DFT results

pristine Mo(110) compared to a-SiO2 with a surface OH density of 4.1 per nm², initial uptake of dicarbonyl(cyclopentadienyl)(ethyl)ruthenium with no inhibitor, precursor pressure of 10 Pa
functional: transition-state theory on r2SCAN+rVV10 (no better than guessing on published processes)
remark: this method missed its lab check on sticking probabilities; first steps on ideal surfaces, not a film's selectivity; one patch of a glass that a learned potential made; the slab has a lower form; this approach missed its lab check on selectivity; uptake on Mo(110) may be too high; uptake on SiO2 is rough
log10 of the relative uptake rate on Mo(110) versus SiO2 at 150 °C: 6.3
log10 of the relative uptake rate on Mo(110) versus SiO2 at 250 °C: 6.1
log10 of the relative uptake rate on Mo(110) versus SiO2 at 350 °C: 5.9

reaction Ir(CH2CHCH2)3(g) → Ir(s) + 3/2 CH3CHCH2(g) + 3/2 CH2CCH2(g)
functional: r2SCAN+rVV10//rev-vdW-DF2
remark: this method missed its lab check, putting depositions too far uphill
ZPE-uncorrected reaction energy (electronic energies only): 0.73 eV
ΔG at 200 °C with each gas at 1 bar: -1.22 eV
ΔG at 300 °C with each gas at 1 bar: -1.59 eV
ΔG at 400 °C with each gas at 1 bar: -1.96 eV

TiN(111), with a full layer of O in the places of the next N, and H on one O in three versus amorphous SiO2 with 4.1 OH per nm², initial uptake of HfCl4 with no inhibitor, precursor at 10 Pa
functional: transition-state theory on optB88-vdW//r2SCAN+rVV10 (no better than guessing on published processes)
remark: r2SCAN+rVV10 missed its lab check on sticking probabilities; first steps on ideal surfaces, not a film's selectivity; one patch of a glass that a learned potential made; the slab has a lower form; this approach missed its lab check on selectivity; uptake on oxidised TiN may be too high
log₁₀ of the uptake-rate ratio of oxidized TiN to SiO2 at 150 °C: 0.0
log₁₀ of the uptake-rate ratio of oxidized TiN to SiO2 at 250 °C: 0.0
log₁₀ of the uptake-rate ratio of oxidized TiN to SiO2 at 350 °C: 0.1

amorphous SiO2 surface with an OH density of 4.1 nm⁻², tetrakis(tert-butoxo)hafnium adsorbed on a full inhibitor layer of bis(dimethylamino)dimethylsilane (bound by SiMe2(NMe2)2 + H* → SiC4H12N* + C2H7N; 2.1 per nm²), supercell area of 1.45 nm²
functional: ωB97M-V//r2SCAN+rVV10
remark: not checked against measurements; crowded by its periodic images; one patch of a glass that a learned potential made; the slab has a lower form
adsorption energy of the intact molecule, negative when bound: -1.08 eV

the reaction SiClI* → SiI* + Cl* on Si-terminated Mo3Si(110)
functional: r2SCAN+rVV10//rev-vdW-DF2
remark: the same calculation in rev-vdW-DF2 missed its lab check
transition-state energy relative to the adsorbed reactant: 0.61 eV

amorphous In-Ga-Zn oxide (In:Ga:Zn = 1:3:2), O atom (bonded to 2 Ga and 1 Zn; 2.77 Å from the defect) at interstitial H (charge -1; as H on metal; nearest metals Zn at 1.6 Å, Ga at 2.2 Å, Zn at 2.7 Å, Ga at 2.9 Å and In at 3.0 Å)
functional: HSE06 on r2SCAN geometries
remark: such values missed their lab check; a learned potential made the glass; usually not the lowest form at this charge
electric quadrupole coupling constant C_Q of the O-17 nucleus: 4.24 MHz

hydroxylated monoclinic ZrO2(-111) with 4.5 bridging OH nm⁻², reaction O-H* + RuCpEt(CO)2 → O-RuEt(CO)2* + CpH (RuCpEt(CO)2 = dicarbonyl(cyclopentadienyl)(ethyl)ruthenium), supercell area of 1.33 nm²
functional: rev-vdW-DF2//r2SCAN+rVV10
remark: not checked against measurements
reaction energy before product desorption, relative to the separated reactants: 0.41 eV
reaction energy from the separated reactants to the separated products: 1.20 eV
net reaction energy with reactants and products at infinite separation and the surface annealed: 0.64 eV
desorption energy E_des of the gas-phase product: 0.80 eV

kingstonite (Rh3S4), structure optimized with r2SCAN, axes chosen so that b > a > c
functional: r2SCAN + spin-orbit coupling
average Fermi velocity: 2.62 ×10⁵ m/s

C2H5 adsorbate on the silicon-terminated (112) face of tetragonal-phase WSi2
functional: RPBE//rev-vdW-DF2
remark: the same calculation in rev-vdW-DF2 missed its lab check
E_f (vs. CH4(g), H2(g)): 0.71 eV

gaseous Rh(MeCp)2, name: bis(methylcyclopentadienyl)rhodium
functional: ωB97M-V//ωB97X-D3(BJ)
lowest-energy spin multiplicity: 2

amorphous Al2O3 surface with an OH density of 7.2 nm⁻², reaction [C2H5O]* + MoOCl4 → Cl* + [C2H5O]MoOCl3 at a full inhibitor layer of ethanol (bound by EtOH + OH* → C2H5O* + H2O; 5.4 per nm²), supercell area of 1.11 nm²
functional: r2SCAN+rVV10
remark: not checked against measurements; from a constrained structure, not a true saddle; one patch of a glass that a learned potential made; the slab has a lower form
saddle-point energy relative to the isolated reactants: -0.12 eV
surface reaction barrier starting from the adsorbed state: 0.39 eV

decomposition of chemisorbed or physisorbed CHNH2 to surface-bound CNH2 and H on Ni/Si-terminated NiSi(111)
functional: rev-vdW-DF2
remark: this method missed its lab check
transition-state energy relative to the adsorbed reactant: 1.33 eV

(2-1-10) hexagonal Ru surface (P6_3/mmc, no. 194), unreconstructed stepped surface, (10-10) terraces with closely spaced top two planes, edge termination second lowest in PBEsol energy, with 5-fold coordinated Ru as its least coordinated atom
functional: LDA on rescaled PBEsol geometries
remark: not checked against measurements
electron work function: 4.49 eV
experiment: Ru (hcp, P63/mmc): work function 4.71 eV (298 K)

CH3N(CH2)NH2/Co(0001)
functional: optB88-vdW//rev-vdW-DF2
remark: the same calculation in rev-vdW-DF2 missed its lab check
formation energy w.r.t. CH4(g) + NH3(g) + H2(g): 2.49 eV

zinc-blende GaAs (F-43m), B on Ga's site next to O on As's site, charge +1, atom: Ga with 1 O at 1.99 Å and 3 As at 2.42 to 2.55 Å, 2.0 Å from the defect
functional: DFT (r2SCAN)
Ga Bader charge q (ground state): 0.92 e
Δq_Bader(Ga) relative to the pristine bulk: 0.25 e

gaseous Rh(MeCp)(C4H6), name: (butadiene)(methylcyclopentadienyl)rhodium
functional: ωB97X-D3(BJ)
shortest center-to-ligand Rh-C distance: 2.090 Å
longest centre–ligand distance r_max(Rh–C): 2.264 Å
C4H6-Rh-MeCp angle: 175 degrees